crystal	space group	theory	result
La2Be2O5	C2/c	DFT-r2SCAN	electron mass (at 14° from [101]) 1.4 m_e; electron mass (at 15° from [10−1]) 2.5 m_e; electron mass (along b) 4.8 m_e
BaSr2Y2Cu2PtO10	Cm	DFT-HSE06	theoretical least direct gap 3.68 eV; theoretical band gap with spin-orbit coupling 3.50 eV
LaBi2Cu2O4S2	I4/mmm	r²SCAN+rVV10	theoretical band gap 0.00 eV
C16H16N6O8	C2	r²SCAN+rVV10	electrons per atom (filled shells, N 2p) 3.0; band centre from the valence band top (filled shells, N 2p) -6.79 eV
Ba2Zn4InAl3	P-4m2	DFT-r2SCAN	interband ε2 (0.5 eV) 32; interband ε2 (0.75 eV) 25; interband ε2 (1 eV) 18; interband ε2 (1.25 eV) 21; interband ε2 (1.5 eV) 16; interband ε2 (2 eV) 19
Sc6CuZn3	P21/m	DFT-r2SCAN	plasma frequency 1.59 eV; rms Fermi velocity 1.51 ×10⁵ m/s; resistivity times mean free path 32.6 ×10⁻¹⁶ Ω m²; lowest plasma frequency 1.47 eV; highest plasma frequency 1.67 eV; resistivity times mean free path along best axis 30.3 ×10⁻¹⁶ Ω m²
Co2(AsO4)Cl	P21/m	DFT-HSE06	theoretical least direct gap 4.56 eV
La4GaTe2Se	P2/m	r²SCAN+rVV10	states at the Fermi level per eV per atom of its element (La 5d) 0.63; states at the Fermi level per eV per atom of its element (La 4f) 0.11; states at the Fermi level per eV per atom of its element (Ga 4s) 0.002; states at the Fermi level per eV per atom of its element (Ga 4p) 0.59; states at the Fermi level per eV per atom of its element (Te 5s) 0.003; states at the Fermi level per eV per atom of its element (Te 5p) 0.094